DFT results

r2SCAN run on aluminum antimonide AlSb [F4̄3m], Fe_Al at the Sb core of the 30° Shockley partial dislocation, Burgers vector 1/6⟨112⟩, line along ⟨110⟩, glide plane (111), core structure: glide set, with its core atoms paired along the line, one defect per 17.5 Å of line finished: nearest-neighbor distance of Fe in bulk, q = -1 = 2.63 angstrom, net charge on the iron atom from Löwdin population analysis, for the bulk defect with total charge -1 = 0.89 e, Hirshfeld magnetic moment of Fe in the bulk in charge state -1 = 3.39 μ_B
r2SCAN run on Fe dissolved interstitially in low-k organosilicate glass (SiCOH) with two CH3 groups for every three Si, in the +1 charge state, mean over the most stable site of each cell (remark: this method missed its lab check; the glass is a bond-switching model) finished: nearest-neighbour distance from Fe = 2.04 angstrom